First-principles data

When the gas-phase ligand exchange Ta(CH3)Cl4 + Al(CH3)3 → Ta(CH3)2Cl3 + Al(CH3)2Cl is calculated with ωB97X-D3(BJ), the r(Ta–Cl) of the reacting bond in the first reactant is 2.28 Å, the Mayer bond order of the reacting Ta-Cl bond in the first reactant is 1.19, the Ta Hirshfeld charge (first reactant) is 0.63 e, the bond distance d(Al–C) (reactant 2, reacting bond) is 1.96 Å, the Mayer's bond order for the reacting aluminum-carbon bond in the second-listed reactant is 1.05 and the charge on the aluminum centre in the second reactant by Hirshfeld partitioning is 0.59 e. When an O atom (bonded to 4 In; to 3 In without the defect; 2.89 Å from the defect) at interstitial H (charge -1; as H on metal; nearest metals Zn at 1.8 Å, In at 2.0 Å, In at 3.3 Å, In at 3.3 Å and In at 3.4 Å) in amorphous oxide of In and Zn in the atomic ratio 5:1 is calculated with r²SCAN (remark: not checked against measurements; a learned potential made the glass; usually not the lowest form at this charge; without the cell's charged background, about 0.2 eV higher per unit of positive charge; with the core hole its sign may differ), the O 1s BE shift (initial state only) vs. mean O BE of the defect-free film is 0.04 eV and the O 1s BE shift (initial state only, same atom, defective minus pristine) is -0.10 eV. When the reaction O-SiH2(NHtBu)* + H2O2 → O-SiH(NHtBu)(OH)* + H2O (oxidant's insertion; following O-H* + SiH2(NHtBu)2 → O-SiH2(NHtBu)* + tBuNH2; the grafted Si is bonded to one O of the surface) on α-cristobalite SiO2(101) with 4.9 single silanols per nm² (1.63 nm² cell) is calculated with HSE06-D3(BJ)//r2SCAN+rVV10, the calculated gap between the highest occupied and lowest unoccupied levels of the unreacted thin slab (surface states included) is 6.12 eV, the E_HOMO − E_vac of the slab before the reaction step is -7.12 eV, the lowest unoccupied orbital energy of the unreacted slab on the vacuum scale is -1.00 eV, the calculated gap between the highest occupied and lowest unoccupied levels of the thin slab at the transition state (surface states included) is 3.56 eV, the calculated HOMO–LUMO gap of the thin slab after reaction (including surface states, any gaseous by-product removed) is 6.24 eV and the slab HOMO energy vs. vacuum after reaction (any gas-phase product removed) is -7.28 eV. We ran HSE on the Se_C defect in C (#227) (net spin 1 μB at charge +1 and 0 μB at charge 0) (remark: from an extrapolated curve; such barriers missed their lab check, and real ones can be far lower) and found that its classical electron trapping barrier from configuration-coordinate potential energy curves, defect charge +1 before capture is 0.75 eV. When GaN:Gd (33.3 cat%), layered hexagonal structure with the layers fixed flat (clamped to the wurtzite phase's (0001) plane at -3% biaxial strain, one quasi-random Ga32Gd16N48 cell) is calculated with r2SCAN+rVV10, the unit-cell volume per cation site is 28.24 Å3, the c/a axial ratio is 1.811 and the mean in-plane stress (tensile positive) is -6.9 GPa. When a surface Rh atom (bonded to 9 Rh, and to Cl and Mo of the adsorbate; 0.1 Å above the adsorbate-free surface's top heavy atom) beside reacted MoOCl4 (split into Cl2MoO (on Rh) and 2 × Cl (on Rh)) on bare Rh(111) (coverage 1.01 per nm²) is calculated with PBEsol ΔSCF on r2SCAN+rVV10 geometries (remark: its lab check passed, but had no case like this; other products may be lower), the Rh 3d5/2 core-level binding energy relative to E_F (calibrated against one experimental peak) is 307.08 eV and the Rh 3d5/2 binding energy shift relative to the substrate peak is -0.13 eV. We ran HSE on the Na_Ga defect in β-Ga2O3 (#12) (on the 4i site with 6 O neighbours at a mean 1.99 Å, with the pure elements as reservoirs) (remark: not checked against measurements) and found that its energy of formation for net charge 0 with the electron chemical potential at the VBM is 6.03 eV. We ran rev-vdW-DF2 on the band of the antisymmetric Zn-O stretch of O bonded to Mo and three Zn (the lower in wavenumber of 2 such; one mode per cell) at the reacting site after the step MoO2Cl2 → MoO2Cl* + Cl* on bare wurtzite-type ZnO(10-10) (1.3 nm² cell) (remark: not checked against measurements; the product may have lower forms; less sure, as it couples to atoms that were held) and found that its surface-normal component of the infrared intensity per cell is 0.0 km/mol. When interstitial hydrogen near the interfaces of Si3N4 with the two polar faces of Al0.25Ga0.75N (2.0 Å into the amorphous Si3N4 from interface 2, the N face, (000-1), of Al0.25Ga0.75N against Si3N4, bonded to 1 N at charge +1, bonded to 1 N at charge -1) is calculated with r²SCAN (remark: one site in one model; a metastable level in HSE06; includes a wider rearrangement of the stack; the defect moves or rebonds away from this site; the H stays a proton, with its electrons on the stack's own atoms; not converged with the cell's size; the same calculation in HSE06 missed its lab check), the thermodynamic charge-state transition energy (0/-1) from the valence band top of Al0.25Ga0.75N is 0.76 eV. We ran r2SCAN+rVV10 on (Zn, Zr) co-doped layered hexagonal AlN with 8.33% Zn and 8.33% Zr on the cation sites, layers held flat (clamped to the wurtzite phase's (0001) plane at -1% biaxial strain, one quasi-random Al40Zn4Zr4N48 cell) and found that its unit-cell volume per cation site is 19.60 Å3, its c/a axial ratio is 1.472 and its mean in-plane stress (tensile positive) is -34.5 GPa. We ran ωB97X-D3(BJ) on the reactant-side complex (gas-phase protolysis, GeCl4 + HN(CH3)2 → GeCl3N(CH3)2 + HCl) (singlet) and found that its Ge-Cl bond length (bond that breaks during the reaction) is 2.16 Å, its Mayer bond order of the reaction's scissile Ge–Cl bond is 0.99, its H-N bond length (bond that breaks during the reaction) is 1.02 Å, its Mayer bond order of the reaction's scissile H–N bond is 0.94, its Ge-N bond distance (bond that forms during the reaction) is 2.22 Å and its MBO of the Ge–N bond that forms in the reaction is 0.45. When the gas-phase oxidative addition Cu(hfac) + CH3OH → CuH(CH3O)(hfac) (hfac: hexafluoroacetylacetonate) is calculated with ωB97X-D3(BJ) (remark: a species has a lower, rearranged form), the Δ_rS(298 K, 1 bar) is -166.1 J/(mol K) and the ΔZPE_rxn is -2.9 kJ/mol.